With r²SCAN+rVV10, we obtain for the removal of one surface atom as Si(g) on N adsorbed on clean Si(100)-p(2×2) with tilted dimers, 6.8 atoms/nm² (1.18 nm² cell) (remark: not checked against measurements; a rebuilt layer, which a real surface needn't reach; an upper bound) a lowest removal energy found among the sites, with any ligands supplied by the surface of 5.11 eV.
Calculations on the removal of one surface atom as GeF2(g) on Ge(100)-(2×1), with one H on each dimer atom, after adsorbing 2.3 HF per nm² (1.28 nm² cell) with RPBE//r²SCAN+rVV10 (remark: not checked against measurements; a rebuilt layer, which a real surface needn't reach; an upper bound) yield a lowest removal energy found among the sites, with any ligands supplied by the surface of 0.48 eV.